First-principles data

According to r²SCAN with HSE06 band edges, a Mo atom occupying an In lattice site in ordered In0.5Al0.5P in P-4m2 has a highest stable charge of 1 e and a lowest stable charge of -1 e.

At the HSE level, interstitial Fe in GaAl3P4 in P-43m (an ordered alloy) (remark: a lower state may be missing; this method missed its lab check) shows a highest stable charge of 2 e and a lowest stable charge of 0.00 e.

At the r²SCAN with HSE06 band edges level, a Li atom occupying a Ga lattice site in ordered Ga0.75Al0.25P in P-43m (ordered phase of the alloy) (remark: a further charge may be stable) shows a highest stable charge of 0.00 e and a lowest stable charge of -2 e.

At the HSE level, an Ir atom occupying a Pb lattice site in ordered PbZr0.5Ti0.5O3 in R3m (at the 3a Wyckoff position with 9 O nearest neighbours, average distance 2.77 Å) (remark: a lower state may be missing; a further charge may be stable) shows a highest stable charge of 4 e and a lowest stable charge of -1 e.

According to DD-RSH-CAM, a Ge atom occupying a Zn lattice site in ordered ZnSe0.25S0.75 in P-43m (ordered phase of the alloy) (remark: a further charge may be stable) has a highest stable charge of 2 e.

According to DD-RSH-CAM, a Co interstitial in luzonite Ga0.75Al0.25As (ordered phase of the alloy) (remark: a lower state may be missing; a further charge may be stable; this method missed its lab check) has a highest stable charge of 2 e and a lowest stable charge of 0.00 e.

According to HSE, Sc on Ge's site in rutile GeO2 in P42/mnm (remark: a further charge may be stable; not checked against measurements) has a highest stable charge of 0.00 e and a lowest stable charge of -1 e.

According to DD-RSH-CAM, Ir on Si's site in Si2CN4 in Aea2 (remark: the carriers may be the host's own; a charge may not be stable; a further charge may be stable) has a highest stable charge of 2 e and a lowest stable charge of -4 e.

At the HSE level, an O interstitial in monoclinic As2Se3 (remark: a lower state may be missing; the guest may have taken a host atom's site; this method missed its lab check) shows a highest stable charge of 2 e.

According to DD-RSH-CAM, a Te atom occupying a Se lattice site in cristobalite-like GeSe2 in I-42d has a highest stable charge of 1 e and a lowest stable charge of -2 e.

At the HSE level, a Re atom occupying a Si lattice site in zircon-type ZrSiO4 (remark: a further charge may be stable) shows a highest stable charge of 3 e.

According to r²SCAN with HSE06 band edges, a Co atom occupying a Zn lattice site in ordered Mg0.5Zn0.5O in Pmc2_1 (ordered phase of the alloy) (remark: a further charge may be stable; this method missed its lab check) has a highest stable charge of 2 e and a lowest stable charge of 0.00 e.

According to HSE, Co on Ti's site in rutile TiO2 in P42/mnm (remark: this method missed its lab check) has a highest stable charge of 1 e and a lowest stable charge of -3 e.

According to DD-RSH-CAM, a Rh atom occupying a B lattice site in c-BN has a highest stable charge of 2 e and a lowest stable charge of -2 e.

According to HSE, a P atom occupying a Ge lattice site in ordered GeSe0.75S0.25 in P-1 (at the 2i position of the ordered alloy, a site surrounded by 1 S and 2 Se atoms at 2.53 Å on average) (remark: this method missed its lab check) has a highest stable charge of 1 e and a lowest stable charge of -1 e.

At the r²SCAN with HSE06 band edges level, a Pd interstitial in ordered Hf0.5Zr0.5O2 in Cmmm (remark: a further charge may be stable; a lower state may be missing) shows a highest stable charge of 4 e and a lowest stable charge of -2 e.

At the r²SCAN+rVV10 with HSE06 band edges level, interstitial Ti in GaAlSb2 in P-4m2 (an ordered alloy) (remark: a lower state may be missing; a charge may not be stable; a further charge may be stable) shows a highest stable charge of 2 e.

At the DD-RSH-CAM level, C on Se's site in rock-salt PbSe in Fm-3m (remark: a further charge may be stable; this method missed its lab check) shows a highest stable charge of 0.00 e and a lowest stable charge of -2 e.

At the dielectric-dependent range-separated hybrid r²SCAN level, an out-of-plane pair of neighboring N_S substitutions in unsupported monolayer 2H-MoS2 (remark: a charge is only barely stable) shows a highest stable charge of 1 e.

At the DD-RSH-CAM level, a Sr atom occupying an Al lattice site in Al3YN4 in Cm (atomically ordered alloy, substitution at the 2a Wyckoff site, 4 neighbouring N atoms, average site–N distance 1.96 Å) (remark: a lower state may be missing; a further charge may be stable; this method missed its lab check) shows a highest stable charge of 1 e and a lowest stable charge of -1 e.

At the HSE level, a Cr interstitial in ordered AlSb0.75As0.25 in P-43m (ordered phase of the alloy) (remark: a lower state may be missing; a charge may not be stable; a further charge may be stable; this method missed its lab check) shows a highest stable charge of 2 e.

At the r²SCAN with HSE06 band edges level, a Mn atom occupying an Al lattice site in ordered In0.25Al0.75P in P-43m (ordered phase of the alloy) (remark: this method missed its lab check) shows a highest stable charge of 1 e and a lowest stable charge of -1 e.

According to HSE, a Ta atom occupying a Bi lattice site in rhombohedral Bi2Te3 (remark: this method missed its lab check) has a highest stable charge of 2 e and a lowest stable charge of 0.00 e.

According to HSE, a Ca atom occupying a Ga lattice site in 3C-GaP (remark: not checked against measurements) has a highest stable charge of 1 e and a lowest stable charge of -1 e.

At the HSE level, an Ag interstitial in B4C in Cm (remark: a lower state may be missing; this method missed its lab check) shows a highest stable charge of 1 e.

According to DD-RSH-CAM, a Cr atom occupying a Mg lattice site in ordered Mg0.125Zn0.875Se in F-43m (ordered phase of the alloy) (remark: this method missed its lab check) has a highest stable charge of 1 e and a lowest stable charge of -1 e.

According to HSE, a W interstitial in ordered Mg0.75Cd0.25Te in P-43m (ordered phase of the alloy) (remark: a lower state may be missing; a further charge may be stable; this method missed its lab check) has a highest stable charge of 3 e and a lowest stable charge of 0.00 e.

According to r²SCAN with HSE06 band edges, a Cr interstitial in ordered Ga0.875Al0.125As in F-43m (ordered phase of the alloy) (remark: a lower state may be missing; a further charge may be stable) has a highest stable charge of 1 e and a lowest stable charge of 0.00 e.

According to DD-RSH-CAM, a Pd atom occupying a Mg lattice site in ordered Mg0.25Zn0.75Se in P-43m (ordered phase of the alloy) has a highest stable charge of 1 e and a lowest stable charge of -1 e.

At the DD-RSH-CAM level, a Se atom occupying a Sb lattice site in zinc-blende AlSb (remark: this method missed its lab check) shows a highest stable charge of 1 e and a lowest stable charge of 0.00 e.

At the DD-RSH-CAM level, a Nb atom occupying a Dy lattice site in C-type Dy2O3 (at the 8a Wyckoff position with 6 O nearest neighbours, average distance 2.28 Å) shows a highest stable charge of 2 e.

According to r²SCAN+rVV10 with HSE06 band edges, an Au interstitial in γ-InSe (remark: a lower state may be missing) has a highest stable charge of 1 e and a lowest stable charge of -1 e.